[DD-PBE0 on HSE06 geometries] β-Si3N4, Ge–O defect pair (Ge_{Si}–O_{i}), charge -1, spin 1/2, about C1 symmetry, nucleus: N with 2 Si at 1.71 to 1.78 Å and 1 Ge at 1.82 Å, 2.17 Å from the atom with the most spin (remark: this charge is never the stable one): isotropic ¹⁴N hyperfine coupling a = 8.77 MHz, axial ¹⁴N hyperfine coupling b (A∥ = a + 2b) = 11.9 MHz, net spin on the atom (in its Voronoi cell) = 0.200 electrons